Simulation summary

F-terminated m-HfO2(-111) (18.3 F nm⁻²), surface F atom (bonded to Hf, and to Hf of the adsorbate; 0.1 Å below the adsorbate-free surface's top heavy atom) beside intact adsorbed HfCl4, adsorption density 0.76 nm⁻² | r2SCAN+rVV10 (remark: the surface is metastable, as it has a lower form; partly dissociated, with a bond stretched by over 18%; a bond of the surface opens) | interatomic distance between bonded F and Hf atoms: 2.11 Å | d(F–Hf_ads): 2.11 Å